Simulation summary

Q: What does rev-vdW-DF2 give for NiCl2* → NiCl* + Cl* on Si-terminated NiSi2(111) with 8.7 Cl nm⁻² preadsorbed (periodic surface cell of 1.15 square nanometres) (remark: the saddle has no imaginary mode on a rigid slab; the surface itself rearranges)?
A: The d(Ni–Cl) at the transition state for the bond being cleaved is 2.65 angstrom, the q_ads(TS), net Bader charge is -0.99 e and the zero-point energy correction to the forward activation energy is -0.02 eV.

Q: What does transition-state theory on r2SCAN+rVV10 give for the reaction Si-H* + SiH3(NSi2H6) → Si-NSi2H6* + SiH4 (ligand's swap with surface hydrogen) on H:Si(100)-2×1 with both atoms of every dimer singly terminated (computational cell spanning 1.18 nm^2) (remark: not checked against measurements)?
A: The log10 of the rate constant (s⁻¹) for reaction from the adsorbed state at 300 °C is -3.9 and the log10 of the rate constant (s⁻¹) for reaction from the adsorbed state at 400 °C is -1.7.

Q: What does ωB97M-V//ωB97X-D3(BJ) give for the post-reactive complex in the gas-phase reaction of ScH2Br with H2 to give ScH3 and HBr (spin-zero state) (remark: not checked against measurements)?
A: The H_rel (298 K, separated reactants as zero) is 175.7 kJ/mol.

Q: What does rev-vdW-DF2 give for bond cleavage in Ti(CH3)Cl3* giving Ti(CH3)Cl2* + Cl* on Si-terminated C54-TiSi2(111) after preadsorption of 5.9 I atoms nm⁻² (periodic surface cell of 1.36 square nanometres) (remark: this method missed its lab check on clean surfaces' barriers; an adsorbed state may be short-lived; the layer has a lower arrangement that the search missed)?
A: The reaction barrier measured from the adsorbed reactant is 0.38 eV.